Calculated properties

Within r2SCAN+U, Hf2MoO6 in P-1 is found to have a phonon cutoff frequency of 784 cm^-1, an average phonon frequency of 375 cm^-1, a Debye temperature from the mean lattice vibrational frequency of 719 K, a maximum phonon gap of 0 cm^-1, a ZPVE of 69.7 meV/atom and a c_V(298 K) of 0.306 J/g·K.

Within r2SCAN+rVV10, Sn2O(C4O4)·H2O in C2/m is found to have a phonon cutoff frequency of 3189 cm^-1, a maximum ω_LO(Γ) of 3189 cm^-1, an average phonon frequency of 700 cm^-1, a Debye temperature from the mean lattice vibrational frequency of 1344 K, a maximum phonon gap of 1315 cm^-1 and a ZPVE of 130.3 meV/atom.

Within r2SCAN+rVV10, Ge(SO4)2 in C2/c is found to have a phonon cutoff frequency of 1424 cm^-1, a maximum ω_LO(Γ) of 1424 cm^-1, an average phonon frequency of 532 cm^-1, a Debye temperature from the mean lattice vibrational frequency of 1020 K, a maximum phonon gap of 237 cm^-1 and a ZPVE of 98.9 meV/atom.

Within r2SCAN, Mg2CdZn2S5 in I-4m2 is found to have a phonon cutoff frequency of 416 cm^-1, an average phonon frequency of 218 cm^-1, a Debye temperature from the mean lattice vibrational frequency of 419 K, a maximum phonon gap of 16 cm^-1, a ZPVE of 40.6 meV/atom and a c_V(298 K) of 0.495 J/g·K.